[LAK with a full core hole on r²SCAN geometries] amorphous In-Ga-Zn oxide (In:Ga:Zn = 3:1:2), O atom (neighbours Zn at 1.95 Å (which has 4 O), In at 2.13 Å (5 O), In at 2.16 Å (5 O), In at 2.17 Å (6 O); 2.59 Å from the defect) at an O vacancy (charge 0; the missing O was bonded to 4 In; nearest metals In at 2.0 Å, In at 2.1 Å, In at 2.2 Å, In at 2.6 Å and Ga at 3.5 Å) (remark: such values missed their lab check; a learned potential made the glass; includes a lasting rearrangement of the glass): shift of the onset of the O K-edge absorption (relative to the same atom without the defect) = -0.28 eV, shift of the centroid of the O K-edge absorption (relative to the same atom without the defect) = 0.05 eV
[LAK with a full core hole on r²SCAN geometries] amorphous In-Ga-Zn-O (In:Ga:Zn = 2:3:1), O atom (neighbours Ga at 1.87 Å (which has 4 O), Ga at 1.88 Å (4 O), Ga at 1.92 Å (4 O); 2.9 Å from the defect) at an O vacancy (charge 0; the missing O was bonded to 1 In and 2 Ga; nearest metals Ga at 1.6 Å, In at 1.7 Å, Ga at 2.8 Å, Ga at 3.2 Å and Ga at 3.6 Å) (remark: such values missed their lab check; a learned potential made the glass; includes a lasting rearrangement of the glass): shift of the onset of the O K-edge absorption (relative to the same atom without the defect) = 0.54 eV, shift of the centroid of the O K-edge absorption (relative to the same atom without the defect) = 0.16 eV
[r²SCAN with half a core hole] amorphous In-Ga-Zn-O (In:Ga:Zn = 5:1:6), O atom (neighbours Zn at 1.85 Å (which has 3 O), Ga at 1.85 Å (4 O), Zn at 2.00 Å (4 O), Zn at 2.40 Å (4 O); 3.93 Å from the defect) at an O vacancy (charge +2; the missing O was bonded to 1 In and 3 Zn; nearest metals Zn at 2.2 Å, In at 2.3 Å, Zn at 2.3 Å, Zn at 2.9 Å and Zn at 3.7 Å) (remark: such values missed their lab check; a learned potential made the glass; includes a lasting rearrangement of the glass): shift of the onset of the O K-edge absorption (relative to the same atom without the defect) = 0.22 eV, shift of the centroid of the O K-edge absorption (relative to the same atom without the defect) = -0.27 eV
[LAK with a full core hole on r²SCAN geometries] amorphous InGaZnO4 (cooled at 3 K/ps), O atom (of a hydroxyl; neighbours Zn at 2.00 Å (which has 5 O), Zn at 2.05 Å (4 O), In at 2.21 Å (5 O); H at 1.001 Å; 1.0 Å from the defect) at interstitial H (charge +1; as a hydroxyl; nearest metals Zn at 2.4 Å, Zn at 2.4 Å, In at 2.5 Å, Ga at 2.6 Å and Ga at 2.9 Å) (remark: such values missed their lab check; a learned potential made the glass; includes a lasting rearrangement of the glass): shift of the onset of the O K-edge absorption (relative to the same atom without the defect) = 1.96 eV, shift of the centroid of the O K-edge absorption (relative to the same atom without the defect) = 1.15 eV
[r²SCAN with half a core hole] amorphous In-Ga oxide (In:Ga = 1:2), O atom (neighbours Ga at 1.88 Å (which has 5 O), In at 2.06 Å (6 O), In at 2.17 Å (6 O); 3.12 Å from the defect) at an O vacancy (charge 0; the missing O was bonded to 3 Ga; nearest metals Ga at 1.5 Å, Ga at 1.5 Å, Ga at 2.4 Å, Ga at 3.0 Å and Ga at 3.0 Å) (remark: such values missed their lab check; a learned potential made the glass): shift of the onset of the O K-edge absorption (relative to the same atom without the defect) = -0.61 eV, shift of the centroid of the O K-edge absorption (relative to the same atom without the defect) = 0.22 eV
[r²SCAN with a full core hole] a-InZnO (In:Zn = 1:3), O atom (neighbours Zn at 1.90 Å (which has 3 O), Zn at 2.01 Å (4 O), Zn at 2.02 Å (4 O), Zn at 2.04 Å (4 O); 2.41 Å from the defect) at an O vacancy (charge +2; the missing O was bonded to 4 Zn; nearest metals Zn at 1.9 Å, Zn at 2.1 Å, Zn at 2.4 Å, Zn at 2.9 Å and Zn at 2.9 Å) (remark: such values missed their lab check; a learned potential made the glass): shift of the onset of the O K-edge absorption (relative to the same atom without the defect) = 0.06 eV, shift of the centroid of the O K-edge absorption (relative to the same atom without the defect) = -0.09 eV
[r²SCAN with half a core hole] amorphous In-Ga-Zn-O (In:Ga:Zn = 3:2:1), O atom (neighbours Ga at 1.81 Å (which has 4 O), Zn at 1.94 Å (3 O), In at 2.09 Å (5 O); 2.86 Å from the defect) at an O vacancy (charge 0; the missing O was bonded to 1 Ga and 3 Zn; nearest metals Zn at 1.6 Å, Ga at 1.7 Å, Zn at 2.3 Å, Zn at 2.5 Å and In at 3.2 Å) (remark: such values missed their lab check; a learned potential made the glass): shift of the onset of the O K-edge absorption (relative to the same atom without the defect) = 0.23 eV, shift of the centroid of the O K-edge absorption (relative to the same atom without the defect) = -0.09 eV
[r²SCAN with half a core hole] amorphous In-Ga-Zn-O (In:Ga:Zn = 2:1:2), O atom (neighbours Ga at 1.85 Å (which has 4 O), Ga at 1.85 Å (4 O), In at 2.31 Å (5 O); 2.44 Å from the defect) at an O vacancy (charge 0; the missing O was bonded to 2 In and 2 Ga; nearest metals In at 1.9 Å, Ga at 2.1 Å, Ga at 2.2 Å, In at 2.4 Å and Zn at 2.9 Å) (remark: such values missed their lab check; a learned potential made the glass; it may ionize in a larger cell): shift of the onset of the O K-edge absorption (relative to the same atom without the defect) = -0.29 eV, shift of the centroid of the O K-edge absorption (relative to the same atom without the defect) = -0.27 eV
[r²SCAN with a full core hole] amorphous In-Ga-Zn-O (In:Ga:Zn = 1:1:2), O atom (of a hydroxyl; neighbours Zn at 1.96 Å (which has 4 O), Zn at 2.00 Å (5 O), In at 2.29 Å (6 O); H at 1.020 Å; 1.02 Å from the defect) at interstitial H (charge +1; as a hydroxyl; nearest metals Zn at 2.4 Å, Zn at 2.4 Å, Zn at 2.5 Å, In at 2.7 Å and Zn at 2.8 Å) (remark: such values missed their lab check; a learned potential made the glass; includes a lasting rearrangement of the glass): shift of the onset of the O K-edge absorption (relative to the same atom without the defect) = 1.41 eV, shift of the centroid of the O K-edge absorption (relative to the same atom without the defect) = 1.07 eV
[LAK with a full core hole on r²SCAN geometries] a-InZnO (In:Zn = 5:1), O atom (of a hydroxyl; neighbours In at 2.14 Å (which has 5 O), In at 2.22 Å (6 O), In at 2.33 Å (5 O); H at 1.001 Å; 1.0 Å from the defect) at interstitial H (charge +1; as a hydroxyl; nearest metals In at 2.5 Å, In at 2.6 Å, In at 2.7 Å, In at 2.9 Å and In at 3.0 Å) (remark: such values missed their lab check; a learned potential made the glass): shift of the onset of the O K-edge absorption (relative to the same atom without the defect) = 2.16 eV, shift of the centroid of the O K-edge absorption (relative to the same atom without the defect) = 1.19 eV
[r²SCAN with half a core hole] a-InZnO (In:Zn = 2:1), O atom (neighbours In at 2.10 Å (which has 4 O), In at 2.11 Å (5 O), In at 2.17 Å (5 O); 1.89 Å from the defect) at an O vacancy (charge +2; the missing O was bonded to 2 In and 1 Zn; nearest metals In at 2.4 Å, Zn at 2.6 Å, In at 2.8 Å, In at 3.0 Å and In at 3.1 Å) (remark: such values missed their lab check; a learned potential made the glass): shift of the onset of the O K-edge absorption (relative to the same atom without the defect) = -0.29 eV, shift of the centroid of the O K-edge absorption (relative to the same atom without the defect) = -0.06 eV
[r²SCAN with a full core hole] a-GaZnO (Ga:Zn = 1:2), O atom (neighbours Ga at 1.89 Å (which has 3 O), Ga at 1.89 Å (5 O), Zn at 1.96 Å (4 O); 3.18 Å from the defect) at an O vacancy (charge 0; the missing O was bonded to 2 Ga and 1 Zn; nearest metals Zn at 1.5 Å, Ga at 1.9 Å, Ga at 2.4 Å, Ga at 2.9 Å and Zn at 3.2 Å) (remark: such values missed their lab check; a learned potential made the glass; includes a lasting rearrangement of the glass): shift of the onset of the O K-edge absorption (relative to the same atom without the defect) = -0.61 eV, shift of the centroid of the O K-edge absorption (relative to the same atom without the defect) = 0.12 eV
[r²SCAN with a full core hole] amorphous In-Ga-Zn-O (In:Ga:Zn = 1:2:1), O atom (of a hydroxyl; neighbours Ga at 1.88 Å (which has 4 O), In at 2.11 Å (4 O); H at 1.005 Å; 1.0 Å from the defect) at interstitial H (charge +1; as a hydroxyl; nearest metals Ga at 2.4 Å, Ga at 2.5 Å, In at 2.6 Å, Ga at 2.7 Å and In at 3.0 Å) (remark: such values missed their lab check; a learned potential made the glass): shift of the onset of the O K-edge absorption (relative to the same atom without the defect) = 2.00 eV, shift of the centroid of the O K-edge absorption (relative to the same atom without the defect) = 1.25 eV
[r²SCAN with a full core hole] amorphous Ga-Zn oxide (Ga:Zn = 5:1), O atom (neighbours Ga at 1.84 Å (which has 4 O), Ga at 1.87 Å (4 O), Ga at 1.97 Å (5 O); 3.14 Å from the defect) at an O vacancy (charge +2; the missing O was bonded to 3 Ga; nearest metals Ga at 1.5 Å, Ga at 2.0 Å, Ga at 2.8 Å, Ga at 3.0 Å and Ga at 3.4 Å) (remark: such values missed their lab check; a learned potential made the glass): shift of the onset of the O K-edge absorption (relative to the same atom without the defect) = -0.49 eV, shift of the centroid of the O K-edge absorption (relative to the same atom without the defect) = 0.26 eV
[r²SCAN with a full core hole] a-InGaO (In:Ga = 2:1), O atom (neighbours Ga at 1.80 Å (which has 4 O), Ga at 1.85 Å (4 O), In at 2.24 Å (6 O); 1.92 Å from the defect) at an O vacancy (charge +2; the missing O was bonded to 3 Ga; nearest metals Ga at 2.2 Å, Ga at 2.5 Å, Ga at 2.6 Å, Ga at 2.8 Å and Ga at 3.1 Å) (remark: such values missed their lab check; a learned potential made the glass; the structure isn't a minimum in HSE06): shift of the onset of the O K-edge absorption (relative to the same atom without the defect) = 0.80 eV, shift of the centroid of the O K-edge absorption (relative to the same atom without the defect) = 0.27 eV
[LAK with a full core hole on r²SCAN geometries] amorphous Ga-Zn oxide (Ga:Zn = 1:1), O atom (of a hydroxyl; neighbours Ga at 1.83 Å (which has 4 O), Zn at 2.00 Å (4 O); H at 1.035 Å; 1.04 Å from the defect) at interstitial H (charge +1; as a hydroxyl; nearest metals Ga at 2.3 Å, Zn at 2.3 Å, Ga at 2.4 Å, Ga at 2.6 Å and Zn at 2.8 Å) (remark: such values missed their lab check; a learned potential made the glass): shift of the onset of the O K-edge absorption (relative to the same atom without the defect) = 1.85 eV, shift of the centroid of the O K-edge absorption (relative to the same atom without the defect) = 1.02 eV
[r²SCAN with a full core hole] a-GaZnO (Ga:Zn = 1:5), O atom (neighbours Zn at 1.88 Å (which has 3 O), Ga at 1.94 Å (4 O), Zn at 2.13 Å (5 O), Zn at 2.15 Å (4 O); 2.12 Å from the defect) at an O vacancy (charge +2; the missing O was bonded to 4 Zn; nearest metals Zn at 1.9 Å, Zn at 2.0 Å, Zn at 2.3 Å, Zn at 2.4 Å and Ga at 2.9 Å) (remark: such values missed their lab check; a learned potential made the glass): shift of the onset of the O K-edge absorption (relative to the same atom without the defect) = -0.20 eV, shift of the centroid of the O K-edge absorption (relative to the same atom without the defect) = -0.24 eV
[LAK with a full core hole on r²SCAN geometries] a-InZnO (In:Zn = 1:5), O atom (of a hydroxyl; neighbours Zn at 2.03 Å (which has 4 O), In at 2.24 Å (6 O), In at 2.26 Å (5 O); H at 1.011 Å; 1.01 Å from the defect) at interstitial H (charge +1; as a hydroxyl; nearest metals Zn at 2.3 Å, Zn at 2.4 Å, In at 2.5 Å, In at 2.7 Å and Zn at 2.9 Å) (remark: such values missed their lab check; a learned potential made the glass): shift of the onset of the O K-edge absorption (relative to the same atom without the defect) = 1.67 eV, shift of the centroid of the O K-edge absorption (relative to the same atom without the defect) = 1.42 eV
[LAK with a full core hole on r²SCAN geometries] amorphous In-Zn oxide (In:Zn = 1:1), O atom (neighbours Zn at 1.89 Å (which has 3 O), Zn at 1.99 Å (4 O), Zn at 2.10 Å (6 O), In at 2.19 Å (6 O); 2.65 Å from the defect) at an O vacancy (charge 0; the missing O was bonded to 1 In and 3 Zn; nearest metals In at 1.9 Å, Zn at 2.0 Å, Zn at 2.3 Å, Zn at 2.4 Å and In at 2.9 Å) (remark: such values missed their lab check; a learned potential made the glass; it may ionize in a larger cell): shift of the onset of the O K-edge absorption (relative to the same atom without the defect) = -0.30 eV, shift of the centroid of the O K-edge absorption (relative to the same atom without the defect) = 0.04 eV
[LAK with a full core hole on r²SCAN geometries] a-InZnO (In:Zn = 1:2), O atom (neighbours Zn at 1.89 Å (which has 3 O), Zn at 2.07 Å (4 O), In at 2.29 Å (6 O), In at 2.32 Å (5 O); 2.3 Å from the defect) at an O vacancy (charge 0; the missing O was bonded to 5 Zn; nearest metals Zn at 1.7 Å, Zn at 1.8 Å, Zn at 2.0 Å, Zn at 2.1 Å and Zn at 2.5 Å) (remark: such values missed their lab check; a learned potential made the glass; it may ionize in a larger cell): shift of the onset of the O K-edge absorption (relative to the same atom without the defect) = -0.17 eV, shift of the centroid of the O K-edge absorption (relative to the same atom without the defect) = 0.00 eV
[r²SCAN with half a core hole] amorphous In-Ga-Zn-O (In:Ga:Zn = 2:1:1), O atom (neighbours Ga at 1.82 Å (which has 4 O), Zn at 1.99 Å (4 O), In at 2.09 Å (5 O); 2.85 Å from the defect) at an O vacancy (charge +2; the missing O was bonded to 2 In and 1 Ga; nearest metals In at 2.2 Å, Ga at 2.9 Å, Zn at 3.2 Å, In at 3.4 Å and Ga at 3.8 Å) (remark: such values missed their lab check; a learned potential made the glass): shift of the onset of the O K-edge absorption (relative to the same atom without the defect) = -0.66 eV, shift of the centroid of the O K-edge absorption (relative to the same atom without the defect) = -0.05 eV
[LAK with a full core hole on r²SCAN geometries] amorphous In-Ga-Zn-O (In:Ga:Zn = 2:2:1), O atom (of a hydroxyl; neighbours In at 2.09 Å (which has 5 O), In at 2.28 Å (6 O); H at 0.977 Å; 0.98 Å from the defect) at interstitial H (charge +1; as a hydroxyl; nearest metals In at 2.4 Å, In at 2.6 Å, Ga at 2.7 Å, In at 3.1 Å and In at 3.3 Å) (remark: such values missed their lab check; a learned potential made the glass; includes a lasting rearrangement of the glass): shift of the onset of the O K-edge absorption (relative to the same atom without the defect) = 1.63 eV, shift of the centroid of the O K-edge absorption (relative to the same atom without the defect) = 1.07 eV
[LAK with a full core hole on r²SCAN geometries] amorphous In-Ga-Zn-O (In:Ga:Zn = 4:2:3), O atom (of those within 4 Å) whose 1s level changes most at an O vacancy (charge 0) (remark: such values missed their lab check; a learned potential made the glass; some sites may ionize in a larger cell; some sites include a lasting rearrangement of the glass): shift of the onset of the O K-edge absorption (relative to the same atom without the defect, mean over the 3 sites where it's bonded to 2 In, 1 Ga and 1 Zn) = -0.16 eV, shift of the onset of the O K-edge absorption (relative to the same atom without the defect, mean over the 4 sites where it's bonded to 3 In and 1 Zn) = -0.34 eV, shift of the onset of the O K-edge absorption (relative to the same atom without the defect, mean over the 4 sites where it's bonded to 1 In, 1 Ga and 1 Zn) = -0.32 eV, shift of the centroid of the O K-edge absorption (relative to the same atom without the defect, mean over 23 sites) = -0.01 eV, shift of the centroid of the O K-edge absorption (relative to the same atom without the defect, lowest of 23 sites) = -0.34 eV, shift of the centroid of the O K-edge absorption (relative to the same atom without the defect, highest of 23 sites) = 0.40 eV